surface oxygen on a monolayer Pt film on Ru(0001) after 1000 × 10⁻⁶ Torr·s of O2 at 400 K | r2SCAN (VASP) | ΔE_ads for the last O atoms to adsorb: -0.43 eV | integral adsorption energy per O atom: -0.37 eV